When a Zn atom (bonded to 4 O; 3.57 Å from the defect) at an O vacancy (charge 0; the missing O was bonded to 2 In and 2 Zn; nearest metals In at 1.7 Å, Zn at 1.8 Å, In at 2.4 Å, Ga at 3.0 Å and Zn at 3.5 Å) in a-InGaZnO4 is calculated with LAK on r2SCAN geometries (remark: such values missed their lab check; a learned potential made the glass; includes a lasting rearrangement of the glass), the quadrupole coupling C_Q of ⁶⁷Zn is 17.5 MHz.